First-principles data

At the PBE level, LiScF4 (R-3m, rhombohedral) shows a GH of 22.76 GPa, a VRH-averaged elastic modulus E of 60.95 GPa, an elastic stiffness c11 of 134.1 GPa, an elastic stiffness c12 of 54.42 GPa and an elastic stiffness c13 of 36.10 GPa.
At the PET-OMAD-S (machine-learned potential) level, TaCu (R-3m, rhombohedral) shows a GH of 36.70 GPa, a VRH-averaged elastic modulus E of 103.2 GPa, an elastic stiffness c11 of 252.7 GPa, an elastic stiffness c12 of 181.3 GPa, an elastic stiffness c13 of 121.2 GPa and an elastic stiffness c33 of 298.2 GPa.
According to PBE+D3(BJ), ordered ZrS0.5Se1.5 (P3m1, trigonal) has a GH of 26.38 GPa, a VRH-averaged elastic modulus E of 63.89 GPa, an elastic stiffness c11 of 115.5 GPa, an elastic stiffness c12 of 23.24 GPa and an elastic stiffness c13 of 9.84 GPa.
According to SevenNet-l3i5 (machine-learned potential), SrAl2ZrO6 (P4/mmm) has a GH of 112.5 GPa, a VRH-averaged elastic modulus E of 281.5 GPa, an elastic stiffness c11 of 300.4 GPa, an elastic stiffness c12 of 142.1 GPa, an elastic stiffness c13 of 114.0 GPa and an elastic stiffness c33 of 353.3 GPa.
According to Tersoff (force field), Ge5Si9 (R3m, rhombohedral) has a GH of 55.05 GPa, a VRH-averaged elastic modulus E of 137.1 GPa, an elastic stiffness c11 of 172.0 GPa, an elastic stiffness c12 of 53.68 GPa, an elastic stiffness c13 of 43.37 GPa and an elastic stiffness c33 of 180.2 GPa.
At the PET-OMAD-S (machine-learned potential) level, Al2PAs (Pmn21) shows a GH of 38.83 GPa and a VRH-averaged elastic modulus E of 99.41 GPa.
According to GFN1-xTB (tight binding), rock salt InN has a GH of 71.63 GPa, a VRH-averaged elastic modulus E of 179.8 GPa, an elastic stiffness c11 of 284.6 GPa, an elastic stiffness c12 of 41.30 GPa, an elastic stiffness c44 of 49.50 GPa and a Poisson's ratio (Voigt–Reuss–Hill average) of 0.255.
According to MACE-MPA-0 (machine-learned potential), CoAuGa2Al2 (R-3m) has a GH of 33.33 GPa, a VRH-averaged elastic modulus E of 89.18 GPa, an elastic stiffness c11 of 141.8 GPa, an elastic stiffness c12 of 66.71 GPa, an elastic stiffness c13 of 71.10 GPa and an elastic stiffness c33 of 123.5 GPa.
According to MACE-MPA-0 (machine-learned potential), Na2TaNbO6 (Fm-3m, cubic) has a GH of 99.45 GPa, a VRH-averaged elastic modulus E of 252.5 GPa, an elastic stiffness c11 of 393.9 GPa, an elastic stiffness c12 of 76.90 GPa, an elastic stiffness c44 of 72.13 GPa and a Poisson's ratio (Voigt–Reuss–Hill average) of 0.270.
At the LDA level, cubic perovskite RbMgF3 shows a GH of 55.30 GPa, a VRH-averaged elastic modulus E of 137.5 GPa, an elastic stiffness c11 of 162.6 GPa, an elastic stiffness c12 of 52.40 GPa and an elastic stiffness c44 of 55.44 GPa.
According to GFN1-xTB (tight binding), ordered Sn0.2Ge0.4Si0.4 (Cm, monoclinic) has a GH of 32.09 GPa, a VRH-averaged elastic modulus E of 84.12 GPa, a Poisson's ratio (Voigt–Reuss–Hill average) of 0.311, a Vickers hardness predicted by an empirical model of 4.845 GPa, a longitudinal acoustic velocity (polycrystalline average) of 5.204 km s⁻¹ and a shear sound speed (polycrystalline) of 2.727 km s⁻¹.
According to SevenNet-l3i5 (machine-learned potential), ordered AlP0.25As0.75 (Amm2, orthorhombic) has a GH of 32.78 GPa and a VRH-averaged elastic modulus E of 85.34 GPa.